DFT results

Within HSE06 hybrid DFT, GeSi$_7$ (#8) is found to have a minimum optical phonon frequency ω$_{min}$ at the Γ point (imaginary modes negative) of 101.7 cm^-1. Within DFT-LDA, SrPdH$_4$ (#71) (+3% shear strain between [001] and [100]) is found to have an E(ε) − E(0) of 0.463 meV atom⁻¹ and a τ of 0.429 GPa.